one H2 molecule on free-standing monolayer h-BN with a triangular nine-atom hole (six B and three N) whose 9 rim atoms each carry one H, noncovalently adsorbed by r2SCAN+rVV10 → shortest contact distance d_min from H in the molecule to B in the sheet 3.23 Å, H-H bond length in the molecule 0.745 Å, maximum atomic displacement in the sheet 0.02 Å, total spin magnetic moment 0.00 μ_B